Calculated properties

## scandium aluminum nitride Sc₃Al₂N₅ (Immm, No. 71), (010) surface, 4.4 Å film
PET-MAD-S 1.6 (machine-learned potential) results
surface energy: 1.24 J/m2

## Sc3In2N5 (Immm)
DFT (PBEsol) results
hole mass (harmonic mean over directions): 0.526 m_e